rev-vdW-DF2 run on PdTa2S6 (space group C2/m) finished: ρ = 6.60 g/cc, ΔE vs. competing phases = 29 meV atom⁻¹, DOS at EF = 0.04 per eV per atom
r2SCAN run on TlSnI3 (space group Cmcm, #63) finished: ρ = 5.71 g/cc, ΔE vs. competing phases = -4 meV atom⁻¹, cohesive energy per atom = 2.45 eV per atom
r²SCAN+U run on CsMnVF6 (space group Imma, #74) finished: ρ = 3.91 g/cc, ΔE vs. competing phases = -17 meV atom⁻¹
r2SCAN run on PrBS3 (space group C2/c, #15) finished: ρ = 3.54 g/cc
r²SCAN+rVV10 run on CdMn4Se5 (space group I-4, #82) finished: ρ = 4.77 g/cc, cohesive energy per atom = 3.73 eV per atom
PBE run on KMnTe2 (space group I-4m2) finished: ρ = 4.31 g/cc, ΔE vs. competing phases = 118 meV atom⁻¹, cohesive energy per atom = 2.85 eV per atom, DOS at EF = 0.40 per eV per atom
r²SCAN+rVV10 run on Ni2FeCl7 (space group C2/m, #12) finished: ρ = 3.35 g/cc, ΔE vs. competing phases = 12 meV atom⁻¹, cohesive energy per atom = 3.52 eV per atom
r2SCAN run on NaCaSi4 (space group I-4m2, #119) finished: ρ = 2.44 g/cc, cohesive energy per atom = 3.76 eV per atom, DOS at EF = 0.34 per eV per atom
r2SCAN run on U2Pt5In4 (space group P-3m1, #164), no spin finished: ρ = 13.88 g/cc, cohesive energy per atom = 4.98 eV per atom, DOS at EF = 1.614 per eV per atom
r2SCAN run on BaIr2SnGe (space group P4/nmm, #129) finished: ρ = 10.43 g/cc, ΔE vs. competing phases = 38 meV atom⁻¹, cohesive energy per atom = 5.25 eV per atom, DOS at EF = 0.26 per eV per atom
r²SCAN+U run on Li2AlCrO4 (space group R-3m) finished: ρ = 3.90 g/cc, ΔE vs. competing phases = 7 meV atom⁻¹
PBE run on Zr2Fe3Co (space group R-3m, #166) finished: ρ = 8.03 g/cc, ΔE vs. competing phases = 11 meV atom⁻¹, cohesive energy per atom = 5.65 eV per atom, DOS at EF = 0.79 per eV per atom
r2SCAN run on Mn2C (space group Pnnm, #58) finished: ρ = 6.39 g/cc, cohesive energy per atom = 4.77 eV per atom, DOS at EF = 0.45 per eV per atom
r²SCAN+rVV10 run on Cs2SnI4Br2 (space group Imm2, #44) finished: ρ = 4.73 g/cc, ΔE vs. competing phases = 11 meV atom⁻¹, cohesive energy per atom = 2.73 eV per atom
r2SCAN run on Y3Mn2Si3 (space group Cmcm) finished: ρ = 4.83 g/cc, cohesive energy per atom = 4.84 eV per atom, DOS at EF = 0.59 per eV per atom
PBE run on CuCrVO7 (space group Cc, #9) finished: ρ = 2.88 g/cc, ΔE vs. competing phases = 55 meV atom⁻¹, cohesive energy per atom = 5.05 eV per atom
r2SCAN run on K2Ti(BO3)2 (space group R-3m, #166) finished: ρ = 3.11 g/cc, ΔE vs. competing phases = 3 meV atom⁻¹, cohesive energy per atom = 5.97 eV per atom
rev-vdW-DF2 run on WOsSi (space group F-43m, #216) finished: ρ = 13.34 g/cc, ΔE vs. competing phases = 144 meV atom⁻¹
r2SCAN run on Cs3Sb3O8 (space group P-3m1, #164) finished: ρ = 5.12 g/cc, ΔE vs. competing phases = 183 meV atom⁻¹, cohesive energy per atom = 3.82 eV per atom
r2SCAN run on CaNi2Zn3 (space group P6/mmm) finished: ρ = 6.37 g/cc, ΔE vs. competing phases = 19 meV atom⁻¹, cohesive energy per atom = 2.93 eV per atom, DOS at EF = 0.46 per eV per atom
PBE run on CuV2O4 (space group Fd-3m) finished: ρ = 5.20 g/cc, ΔE vs. competing phases = 167 meV atom⁻¹, cohesive energy per atom = 5.69 eV per atom, DOS at EF = 0.75 per eV per atom
r2SCAN run on ScAu2Cd (space group Fm-3m, #225) finished: ρ = 12.16 g/cc, ΔE vs. competing phases = 14 meV atom⁻¹, cohesive energy per atom = 3.63 eV per atom, DOS at EF = 0.49 per eV per atom
r2SCAN run on HfZrIr (space group I4/mmm, #139) finished: ρ = 12.33 g/cc, ΔE vs. competing phases = 173 meV atom⁻¹, cohesive energy per atom = 7.03 eV per atom, DOS at EF = 0.69 per eV per atom
PBE run on CrMo2O6 (space group P4_2/mnm, #136) finished: ρ = 5.86 g/cc, cohesive energy per atom = 5.88 eV per atom, DOS at EF = 0.38 per eV per atom